Q: What does sX-LDA give for hcp In (relaxed from Cmcm) (remark: doubtful: it includes the strain energy of another functional's geometry)?
A: The energy difference ΔE with respect to the I4/mmm phase is 8.03 meV/atom.